First-principles data

ordered Ga₀.₅Al₀.₅P(112̄0) surface (P3m1), 3.9 Å thick layer
functional: PW91
ionisation energy: 5.77 eV

HfZrS₂Se₂ (Cm)
functional: PET-OMAD-S+D3(BJ) (machine-learned potential)
ΔH_f: -1.51 eV atom⁻¹

In₄AlGaP₄As₂ (C222)
functional: PBEsol
bulk modulus B_0: 68 GPa

In₂GaP₃ (P3m1), Sn-for-In substitution (site 2 of 2), site fraction 1/8
functional: PBEsol
substitution energy: 0.92 eV

ScAlO3 (R3c), (11-20) surface, 5.1 Å film
functional: PBE
remark: doubtful: it includes the strain energy of another functional's geometry
surface energy per unit area: 1.29 J m-2

LaY4N5 (R-3m), (11-20) surface, 3.5 Å film
functional: PBE
mean NN distance: 2.173 Å
extent of the slab's atomic coordinates along the surface normal: 1.908 Å
minimum nearest-neighbour distance: 2.165 Å

HfNbCrN₃ (P3m1), S-for-N substitution (next to 3 Hf and 3 Nb), site fraction 1/12
functional: PBE
remark: doubtful: the cells may differ in a second way, such as a distortion that only some of them made, so their differences needn't come from the stated change
cell parameter a: 3.168 Å
lattice parameter c: 7.551 Å
mean distance between the dopant and its 6 nearest neighbours: 2.463 Å
relative variation of the volume per atom: 3.162 %

In₃N₂As (P6₃mc), neutral vacant As site, 36 atoms per supercell, pure elements as reference
functional: PET-MAD-S 1.6 (machine-learned potential)
E_f: -0.32 eV

TiTaGe2Si2 (C2), In substituting for Si (10-fold site), 12.5% In
functional: optB88-vdW
average DOS within approximately ±0.4 eV of the Fermi level: 0.318 states/eV per atom

InGaO₃(101̄1) surface (R3̄), 8.6 Å thick layer
functional: PBE
computed band gap: 1.30 eV
experiment: bulk InGaO3 (β-Ga2O3 type, C2/m): band gap 3.3 eV (approximate)

HfSnO₄(001) surface (P2/c), 5.3 Å thick layer
functional: PBE
ionisation energy: 5.93 eV

BaSrF4 (R-3m)
functional: PBE
min. optical phonon freq. at Γ (imag. as negative): 76.11 cm^-1

PbBi(110) surface (P4/mmm), 7.5 Å thick layer
functional: PW91
E_vac − E_F: 3.98 eV

TiNbSi₄ (Amm2)
functional: MACE-MPA-0 (machine-learned potential)
remark: without LO-TO splitting
highest phonon wavenumber at q = 0 (without LO–TO splitting): 381 cm^-1

ordered Ta₀.₅Nb₀.₅Tc, (110)-cut slab, thickness ~9 Å, Ti replacing the outermost Ta atoms
functional: PBE
E_vac − E_F: 4.44 eV

NbWAl₆ (Cmmm), Zn-for-Al substitution (site 1 of 3), site fraction 1/24
functional: PBEsol
cell parameter a: 5.375 Å
b: 8.417 Å
lattice parameter c: 5.378 Å
mean distance between the dopant and its 12 nearest neighbours: 2.786 Å
relative variation of the volume per atom: -0.347 %

ordered In₀.₅Ga₀.₅N (Pmn2₁)
functional: PET-OMat-S (machine-learned potential)
cell volume per atom: 13.8 Å3/atom

ordered Sn₀.₂₅Si₀.₇₅ (P3m1)
functional: PET-OMAD-S (machine-learned potential)
cell volume per atom: 23.2 Å3/atom

HfTa₂Nb₂C₅ (Imm2)
functional: PBEsol
remark: without LO-TO splitting
highest phonon wavenumber at q = 0 (without LO–TO splitting): 657 cm^-1

Zr₂CN(112̄0) surface (R3̄m), 6.5 Å thick layer
functional: r²SCAN
E_vac − E_F: 3.14 eV

ordered GaP₀.₅As₀.₅ (Pm)
functional: r²SCAN
avg. distance from As to its 4 NNs: 2.439 Å

tetradymite-type Bi2Te2Se (R-3m), sheet, 3 layers
functional: HSEsol
ionisation energy: 5.54 eV

SrLaPd₄As₄(010) surface (C2/m), 8.6 Å thick layer
functional: PBE
average DOS within approximately ±0.2 eV of the Fermi level: 0.430 states/eV per atom

CoNiCu (Imm2)
functional: PBE
cell volume per atom: 11.2 Å3/atom

theta-tantalum nitride(112̄0) surface (P6̄m2), 13.2 Å thick layer
functional: r²SCAN
mean NN distance: 2.179 Å
extent of the slab's atomic coordinates along the surface normal: 11.60 Å
minimum nearest-neighbour distance: 2.056 Å

alpha-gallium nitride(101̄0) surface, 5.6 Å thick layer
functional: HSE06@PBE
ionisation energy: 6.58 eV
experiment: GaN (P63mc): ionisation energy 7.5 eV (p-type; sum of electron affinity and band gap)

ordered ZrSe₁.₅S₀.₅ (Cm), free-standing 2D crystal, 1 monolayer
functional: optB86b-vdW
electron affinity (EA): 5.38 eV

WC-type tungsten mononitride(112̄0) surface, 8.6 Å thick layer
functional: PET-OMat-S (machine-learned potential)
surface energy per unit area: 1.75 J m-2

TiMo(010) surface (Cmmm), 11.6 Å thick layer
functional: LDA
average DOS within approximately ±0.2 eV of the Fermi level: 1.173 states/eV per atom

Na₂PtH₄ (I4/mmm)
functional: r²SCAN
remark: doubtful
hole effective mass (harmonic mean over directions): 2.382 mₑ

silver chloride(101̄0) surface (P6₃mc), 3.6 Å thick layer
functional: PBEsol
electron affinity (EA): 3.78 eV
experiment: AgCl (Fm-3m): electron affinity 3 eV

HfTaTe₄ (P3̄m1)
functional: LDA
average DOS within approximately ±0.4 eV of the Fermi level: 0.456 states/eV per atom